Compound, Symmetry, System, Theory, Remark, Result
rutile SnO₂, P4₂/mnm, "H_O defect, direction-averaged, defect charge +1, carrier-phonon scattering not included", r2SCAN + T-matrix and Boltzmann transport, "this method missed its lab check on dopants that give free carriers; the defect's scattering is probably a little low; rough, as a distortion around the defect is nearly unstable", lattice thermal conductivity at 300 K (1e17 defects/cm³) 47.1 W/(m K); lattice thermal conductivity at 300 K (1e18 defects/cm³) 46.7 W/(m K); lattice thermal conductivity at 300 K (1e19 defects/cm³) 43.7 W/(m K); lattice thermal conductivity at 300 K (1e20 defects/cm³) 31.1 W/(m K); lattice thermal conductivity at 300 K (1e21 defects/cm³) 12.9 W/(m K)
free pair of neutral beryllium and fluorine atoms, -, "lowest electronic state found, positive when F carries the partial positive charge", scalar-relativistic r2SCAN, -, dipole moment (0.25 Å apart) -1.26 D; dipole moment (0.3 Å apart) -1.76 D; dipole moment (0.35 Å apart) -2.10 D; dipole moment (0.4 Å apart) -2.33 D; dipole moment (0.45 Å apart) -1.83 D; dipole moment (0.5 Å apart) 3.72 D
beta-Si3N4, P63/m, "Re on Si's site, net spin 0 μB at charge -1 and 1 μB at charge -2, in a metastable form at charge -2", HISS + one-dimensional multiphonon theory with HSE06 coupling, "one charge is never the lowest (negative U); the carrier changes its orbital on the way; from an extrapolated curve; such values missed their lab check badly, and real capture can be far faster", direct multiphonon capture cross-section at 300 K (electron capture at charge -1) 1.4e-17 cm²
surface reaction RhCl₂* + H* ⟶ RhCl* + HCl* on the Rh(111) slab, -, -, optB88-vdW//rev-vdW-DF2, "the same calculation in rev-vdW-DF2 missed its lab check; only an estimate, as no saddle converged", activation barrier from the separately adsorbed reactants 1.66 eV